Computed values

Nb₆RhPt [Pm-3] was studied in LAK, where its electronic DOS in a window of about ±0.4 eV centered on the Fermi energy equals 0.976 states/eV per atom and its alloy formation enthalpy from the Pm-3n parent compounds Nb₃Pt and Nb₃Rh equals -4.164 meV/atom.

CoGe2 [I4/mcm] was studied in DFT-HSE06, where its electronic DOS in a window of about ±0.4 eV centered on the Fermi energy equals 0.278 states/eV per atom.